{"formula": "orthorhombic LiInSe₂", "sg": "Pmc2₁, #26", "xc": "HSE06, with r²SCAN's spin-orbit correction", "calculated absorber band gap in the cell [eV]": 2.21, "experiment": "LiInSe2 (Pna21): band gap 2.83 eV (298 K)"}
{"formula": "hexagonal Na₂FeRh₃O₇", "sg": "P6₃/mmc, #194", "xc": "r²SCAN+U", "calculated direct gap Eg^dir [eV]": 0.71}
{"formula": "rhombohedral Be₃Al₂C₃", "sg": "R3m, #160", "xc": "derived from diffusion Monte Carlo on cohesion (with LDA's fixed nodes) and from the RPA on formation and cohesion (on r²SCAN's orbitals)", "cohesive-energy deficit in the random-phase approximation (RPA) [eV atom⁻¹]": 0.26}
{"formula": "orthorhombic Na₂SrSn", "sg": "Pmmn, #59", "xc": "r2SCAN", "heat of formation [eV atom⁻¹]": -0.42}
{"formula": "tetragonal AgCuGa₂Se₄", "sg": "I4̄, #82", "case": "(110) face", "xc": "r2SCAN", "remark": "perhaps lowered by a distortion", "γ_surf [J/m²]": 0.65}
{"formula": "Fr2Nd2MgCdPo6", "sg": "Amm2", "xc": "r²SCAN+rVV10", "average volume per atom [Å^3/atom]": 41.3}
{"formula": "orthorhombic Sr₇CoRh₂", "sg": "Cmc2₁, #36", "xc": "r2SCAN", "rigidity modulus [GPa]": 12, "modulus of elasticity [GPa]": 30}
{"formula": "SrAg2S2", "sg": "I41/amd", "xc": "HSE06", "calculated band gap [eV]": 3.03}
{"formula": "MgSiF6", "sg": "R-3", "xc": "derived from diffusion Monte Carlo on cohesion (with LDA's fixed nodes) and from the RPA on formation and cohesion (on r²SCAN's orbitals)", "cohesive-energy deficit in the random-phase approximation (RPA) [eV atom⁻¹]": 0.27}
{"formula": "triclinic AgSbSe", "sg": "P1̄, #2", "xc": "r²SCAN+rVV10", "heat of formation [eV atom⁻¹]": -0.08}
{"formula": "monoclinic CuCrTiO₄", "sg": "Cm, #8", "xc": "r²SCAN+U", "average volume per atom [Å^3/atom]": 10.9}
{"formula": "MnFe8", "sg": "I4/mmm", "case": "(631) surface", "xc": "r2SCAN", "γ_surf [J/m²]": 2.53}
{"formula": "tetragonal NaV₄O₈", "sg": "I4̄, #82", "xc": "r²SCAN+U", "density ρ [g/cm³]": 4.10, "ΔE vs. competing phases [meV/atom]": 44}
{"formula": "monoclinic La₉Cr₂Ti₄N₁₈", "sg": "C2/m, #12", "xc": "r2SCAN", "remark": "the magnetic order is undecided", "total magnetic moment per atom [Bohr magnetons per atom]": 0.02}
{"formula": "SrFe2Si2", "sg": "I4/mmm", "xc": "PBEsol", "heat of formation [eV atom⁻¹]": -0.42}
{"formula": "MnFeH2", "sg": "P4/mmm", "xc": "PBEsol", "rigidity modulus [GPa]": 196, "modulus of elasticity [GPa]": 464}